First-principles data

| compound | case | functional | remark | log10(k_reverse [s⁻¹]) at 125 °C, incl. ZPE | log10(k_reverse [s⁻¹]) at 400 °C, incl. ZPE |
|---|---|---|---|---|---|
| normal C-O bond close to the 4H-SiC(11̄00)/SiO₂ interface | 0.4 Å into the amorphous SiO2 from interface 1, total charge 0, reaction: C-O + H2O → C-OH + H-O | r2SCAN+rVV10 + transition-state theory with a kT/h prefactor | one path at one site in one model; may include a change elsewhere in the stack; the products have a lower arrangement; not checked against measurements | -3.2 | 3.6 |
| near-interface Ge dangling-bond defect backed by one Ge and two Si at SiO₂ on relaxed Si₀.₅Ge₀.₅(001) | 0.5 Å into the Si0.5Ge0.5 from interface 2, total charge 0, reaction: Ge-H + HCl → Ge-Cl + H2 | r2SCAN + transition-state theory with a kT/h prefactor | one path at one site in one model; not checked against measurements | -0.5 | 5.2 |
| threefold-coordinated In atom (two P neighbors, one O neighbor, one dangling bond) near the Al₂O₃/In-terminated InP(001) interface | 0.4 Å into the InP from interface 2, the lower cation-terminated (001) face of InP against Al2O3, total charge 0, reaction: In-H + H′2 → In-H′ + HH′ | r2SCAN+rVV10 + transition-state theory with a kT/h prefactor | one path at one site in one model; the products have a lower arrangement; not checked against measurements | 8.2 | 10.4 |
| regular Si–Si bond near the relaxed Si₀.₂₅Ge₀.₇₅(001)/SiO₂ interface | 0.7 Å into the Si0.25Ge0.75 from interface 2, total charge 0, reaction: Si-Si + NH3 → Si-NH2 + H-Si | HISS + transition-state theory with a kT/h prefactor | one path at one site in one model; an end point may not be fully relaxed; more than one step, with one saddle converged; not checked against measurements | -16.5 | -4.2 |
| near-interface O vacancy in GeO₂/Ge(001) | 5.1 Å into the amorphous GeO2 from interface 2, total charge 0, reaction: Ge-Ge + a free H atom → Ge• + H-Ge, or a bridge of H | LC-ωPBE + transition-state theory with a kT/h prefactor | one path at one site in one model; not checked against measurements | -14.7 | -3.2 |
| a Ga dangling bond (backed by three N) near the interface of SiO2 on the polar faces of Al0.25Ga0.75N | 0.6 Å into the Al0.25Ga0.75N from interface 1, the metal face, (0001), of Al0.25Ga0.75N against SiO2, total charge 0, reaction: among the atoms of Ga• + HCl, a step that breaks Ga-Cl, Ga-H, Ga-O and Cl-H and forms Al-Cl and O-H | r2SCAN + transition-state theory with a kT/h prefactor | one path at one site in one model; a more direct path may be much lower; may include a change elsewhere in the stack; not checked against measurements | 2.7 | 7.1 |
| V_O near the a-La₂O₃/a-SiO₂ interface | 5.9 Å into the amorphous SiO2 from interface 1, total charge +1, reaction: Si-H-Si → Si-Si + H on a nearby anion | r2SCAN + transition-state theory with a kT/h prefactor | one path at one site in one model; the products have a lower arrangement; not checked against measurements | 0.2 | 5.6 |